Simulation summary

Compound	Space group	Case	Functional	Result
rutile germanium(IV) oxide	-	substitutional arsenic on the oxygen site	DD-RSH-CAM	distance from the As atom to its nearest neighbour, O (charge +7) 1.75 Å; displacement of the As atom from the lattice site (charge +7) 1.52 Å
ordered inverse spinel dizinc stannate	P4122	substitutional arsenic on the tin site	HSE06	distance from the As atom to its nearest neighbour, O (charge +1) 1.82 Å; displacement of the As atom from the lattice site (charge +1) 0.03 Å